First-principles data

Crystal; Symmetry; System; Method; Remark; Result
monoclinic HfO2; P21/c; As at the Hf position, total magnetization (μB): 0 for q = +1, 1 for q = 0; HISS; "one charge is never the lowest (negative U); the host also self-traps holes; such values missed their lab check"; "Eem for hole capture at q = 0 (vertical, if radiative) 1.06 eV; vertical photoionisation energy for hole release from charge state +1 5.95 eV"
atomic Cl adsorbed on a-SiO2 with 4.1 OH nm⁻²; -; 0.69/nm² coverage; ωB97M-V//r2SCAN+rVV10; "the same calculation in r2SCAN+rVV10 missed its lab check; one small patch, and a learned potential made the glass; the surface is metastable, as it has a lower form"; "electronic adsorption energy ΔE_ads, exothermic negative -0.21 eV; adsorption energy referenced to half a gas-phase Cl2 molecule 1.04 eV"
O⁺ elimination from BO2⁺ in vacuum to yield BO; -; -; ωB97M-V//ωB97X-D3(BJ); "not checked against measurements; unsure, as CCSD(T) disagrees"; E_diss at 0 K 6.48 eV
low-density a-InGaZnO4 model with ρ = 4.75 g·cm⁻³; -; "O atom (bonded to 2 In and 1 Zn; 3.56 Å from the defect) at interstitial H (charge +1; as a hydroxyl; nearest metals In at 2.6 Å, In at 2.6 Å, In at 3.0 Å, Ga at 3.0 Å and Zn at 3.3 Å)"; r²SCAN; "not checked against measurements; a learned potential made the glass; without the cell's charged background, about 0.2 eV higher per unit of positive charge; with the core hole its sign may differ"; "initial-state O 1s binding energy relative to the average for oxygen in the defect-free film -0.26 eV; initial-state contribution to the O 1s binding energy shift, referenced to the same atom with no defect present 0.11 eV"
single B atom adsorbed on a suspended 2H-MoS2 monolayer; -; -; HSE; "the same atoms are lower as another defect; not checked against measurements"; binding energy of the free neutral atom to the sheet (positive if bound) 2.73 eV
gaseous OsO3F⁺; -; singlet, cation of: fluorotrioxoosmium; ωB97X-D3(BJ); -; "r(Os-O) (center to ligand) 1.655 Å; r(Os-F) 1.796 Å; ∠F–Os–O 110 °; oxygen–osmium–oxygen angle 109 °"
diamond cubic Si; Fd-3m; complex formed by a Zn substitutional and a Zn substitutional, charge +1, spin 1/2, about C2h symmetry, nucleus: Si with 4 Si at 2.35 to 2.36 Å, 3.79 Å from the atom with the most spin, mean of 4 alike; DD-PBE0 on HSE06 geometries; "probably depends on the cell's size; sensitive to the k-mesh"; N↑ − N↓ in the atom's Voronoi cell 0.017 electrons
peroxide O-O dimer (self-trapped holes, defect charge +2) in amorphous In-Ga-O (1:2 In:Ga); -; in the few-Å vicinity of a VBM O atom, initially threefold coordinated (Ga 1.80 Å, In 2.13 Å, In 2.20 Å); r²SCAN; "a learned potential made the glass; not checked against measurements, and a related check on crystals missed; a single hole may be bound too weakly; one site in one model"; U_eff -0.32 eV
cubic CoSi2; Fm-3m; fluorite lattice, stretched by the same strain in all directions in the (111) plane, thickness free to change; r²SCAN; past the first instability in r2SCAN; "E_strain at 6% biaxial strain 95.0 meV per atom; E_strain at 8% biaxial strain 164.0 meV per atom; E_strain at 10% biaxial strain 245.6 meV per atom; E_strain at 12% biaxial strain 338.0 meV per atom; E_strain at 14% biaxial strain 439.6 meV per atom; E_strain at 16% biaxial strain 548.0 meV per atom"
clean Sc2O3(111) slab with the bixbyite structure; -; reaction Sc* + 3 HCOOH(g) → Sc vacancy holding 3 H + Sc(HCOO)3(g) at a top Sc atom (originally bonded to 5 O), surface area of 1.67 nm² per cell; HSE06-D3(BJ)//r2SCAN+rVV10; "r2SCAN+rVV10 missed its lab check on which materials etch; the last uptake includes an O atom's return to its site"; ΔE_overall per atom removed -0.30 eV
gaseous Mn(MeCp)(CO)2⁺; -; quartet, cation of: dicarbonyl(methylcyclopentadienyl)manganese; ωB97X-D3(BJ); -; "shortest distance from the central manganese atom to a ligand carbon atom 1.974 Å; longest Mn(center)–C(ligand) distance 2.206 Å; carbon–manganese–carbon angle 98 °; smallest C-Mn-MeCp angle 130 degrees; largest C-Mn-MeCp angle 131 degrees"
diamond (C); -; Sb substitutional, charge state +1; r²SCAN; such values missed their lab check; "initial-state contribution to the C 1s XPS binding-energy shift from the pristine crystal, averaged over 4 atoms 1.9 Å from the defect centre 0.38 eV; initial-state contribution to the C 1s XPS binding-energy shift from the pristine crystal, averaged over 12 atoms 2.6 Å from the defect centre 1.05 eV"